Computed values

aqueous cleavage of the Si-O bond of Si(OSiH3)2(SiH3)-OSiH3 (a cluster model of silicon's native oxide) by F⁻, 3 further explicit waters, etchant at 1 mol/L, associative path by ωB97M-V/C-PCM//B3LYP-D4 (remark: this method missed its lab check) -> Gibbs energy of the reactant complex relative to the separated reactants (25 °C) 48.4 kJ/mol, Gibbs energy of the intermediate relative to the separated reactants (adduct, 25 °C) 24.5 kJ/mol, Gibbs energy of the second transition state relative to the separated reactants (Si-O breaks, 25 °C) 67.7 kJ/mol, Gibbs energy of the product complex relative to the separated reactants (25 °C) 30.8 kJ/mol
rutile-phase TiO2 with 1 substitutional Sn on the Ti sublattice per 8-formula-unit supercell, (110) film clamped to the lattice of SnO2, space group Cm, the ideal rutile cell's axes a ≤ b by DFT (LDA) (remark: not checked against measurements; the cell is polar, so this may be a frozen ferroelectric's response; undoped rutile TiO2 comes out much too soft; includes local shifts around the defects) -> ionic polarization from formal charges 29.9 μC/cm²
amorphous In-Ga-Zn oxide (In:Ga:Zn = 2:1:2), In atom (bonded to 6 O; 3.59 Å from the defect) at an O vacancy holding two H (charge +2; as one H on metal and a hydroxyl; the missing O was bonded to 1 In, 1 Ga and 2 Zn; nearest metals Zn at 1.8 Å, Zn at 2.0 Å, Ga at 2.2 Å, In at 2.9 Å and Zn at 3.3 Å) by DFT (r2SCAN) (remark: such values missed their lab check, which had only other elements; a learned potential made the glass; the sign means little, as η is near 1) -> quadrupole coupling C_Q of ¹¹⁵In 135 MHz, field-gradient asymmetry η 0.92
cleavage of the Si–O bond in Si(CH3)2(OH)-OSiH3, a molecular model of low-k organosilicate glass, by the OH⁻ ion in water, 3 further explicit waters, etchant at 1 mol/L, associative path by PBE0-D3(BJ)/SMD//B3LYP-D4 (remark: this method missed its lab check) -> Gibbs energy of the reactant complex relative to the separated reactants (25 °C) -5.0 kJ/mol, Gibbs energy of the first transition state relative to the separated reactants (Si-O forms, 25 °C) 64.5 kJ/mol, Gibbs energy of the intermediate relative to the separated reactants (adduct, 25 °C) 55.8 kJ/mol, Gibbs energy of the second transition state relative to the separated reactants (Si-O breaks, 25 °C) 61.7 kJ/mol, Gibbs energy of the product complex relative to the separated reactants (25 °C) -5.4 kJ/mol
amorphous Si3N4 with 4.3 NH2 and 4.3 NH per nm², reaction NH2* + EtOH → OEt* + NH3 (EtOH = ethanol), 1.16 nm² cell by rev-vdW-DF2//r²SCAN+rVV10 (remark: r2SCAN+rVV10 missed its lab check on barriers; its edge-sharing tetrahedra may be unusually reactive; one patch of a glass that a learned potential made; the slab has a lower form) -> activation barrier (from the adsorbed state) 1.53 eV, transition-state energy (relative to the separated reactants) 0.72 eV
In2O3 with an amorphous structure, O atom (bonded to 4 In at 2.14 to 2.35 Å), defect-free, quenched sample 1 by HSE06 on r²SCAN geometries (remark: such values missed their lab check; a learned potential made the glass) -> quadrupole coupling C_Q of ¹⁷O -2.32 MHz
diamond cubic Si (Fd-3m), interstitial B, in the lowest form on its migration path by hybrid DFT (HSE06) (remark: the same calculation in r2SCAN missed its lab check) -> relaxation volume (charge -1, Fermi level at the valence band top) 1.1 Å³, relaxation volume (charge -1, Fermi level at the conduction band bottom) 3.9 Å³
4H-SiC (P63mc), interstitial N, 4H polytype, neutral, 1 unpaired electron, averaged over directions by PBEsol (partly with r²SCAN force constants) + T-matrix and Boltzmann transport (remark: the same calculation in r2SCAN missed its lab check; leaves out scattering by the defect's spin or reorientation; from a small supercell, whose images affect the defect strongly) -> threshold defect concentration (lowering the lattice thermal conductivity at 300 K by 10%) 4e+18 cm⁻³, threshold defect concentration (lowering the lattice thermal conductivity at 300 K by 50%) 7.7e+19 cm⁻³
interstitial C at the asymmetric 52.2° grain boundary (3 -4 0)/(2 -11 10) (Σ75) in fcc Rh, site ranked 128 of 141 from the most stable by a learned potential, 0.92 solute atoms per nm² by DFT (r2SCAN) (remark: not checked against measurements) -> segregation energy from its most stable site in bulk Rh (negative if bound) 0.73 eV
an adatom of Cl on free-standing monolayer 1T-ZrSe2 by hybrid DFT (HSE06) (remark: such sites, shapes and spins missed their lab check) -> Bader charge of the Cl atom (charge -1) -0.63 e
an O vacancy in amorphous Ga2O3, 180-atom sample no. 2 by hybrid DFT (HSE06) (remark: a learned potential made the glass; not checked against measurements) -> long-range migration barrier from the deepest site (charge +2) 1.84 eV
Cu adatom on Al-terminated θ-CuAl2(110), top atoms shifted to the lowest form found in the cut's own cell by RPBE + transition-state theory with r²SCAN vibrations (remark: the same calculation in r2SCAN missed its lab check on pure metals' adatoms) -> log10 of the defect's own diffusion coefficient in cm²/s at 300 °C (across [1-11]) -7.6, log10 of the surface mass-transport diffusivity δD in cm³/s at 100 °C (across [1-11], stoichiometric crystal) -22.5, log10 of the surface mass-transport diffusivity δD in cm³/s at 300 °C (across [1-11], stoichiometric crystal) -18.3, log10 of the surface mass-transport diffusivity δD in cm³/s at 400 °C (across [1-11], stoichiometric crystal) -17.2